Calculated properties

With r²SCAN, we obtain for tetragonal (P42/nmc) ZrO2 with uncompensated vacancies on 3.12% of the O sites (clamped to the polar phase's (001) plane at -2% biaxial strain, in its own lowest orientation, Zr32O62 cell) (remark: not checked against measurements) an intermediate pseudocubic lattice parameter of 5.126 Å.